Calculated properties

With DFT-r2SCAN, we obtain for the La–Li complex (La(Hf)–Li(i)) in baddeleyite-type hafnium oxide (charge 0, atom: Hf with 7 O at 2.00 to 2.40 Å and 1 Li at 2.50 Å, 2.5 Å from the defect) a Bader charge of Hf (ground state) of 2.60 e and a change in the Bader charge of Hf (from the perfect crystal) of -0.05 e.